DFT results

At the HSE06-D3//r2SCAN+rVV10 level, SiH4 adsorbed on bare MgO(100) (coverage 0.71 per nm², intact) (remark: not checked against measurements) shows an adsorption energy (negative if bound) of -0.48 eV.